Computed values

Si₂₇C₁₈O₄₅H₅₄ model of organosilicate glass (SiCOH) with a methyl-to-silicon ratio of 2:3, reaction Si-CH3 + H2S → Si-SH + CH4 of one molecule with one Si-CH3 bond, one representative site, d(Si–C) = 1.84 Å, attacked Si bound to 3 O + 1 C, leaving C to 3 H + 1 Si, ∠Si–C–X = 111°, 111°, 111° by r²SCAN on r²SCAN+rVV10 geometries (remark: not checked against measurements; the glass is a bond-switching model) => energy of the molecule beside the bond before it reacts (relative to the free gas and the empty glass) 0.16 eV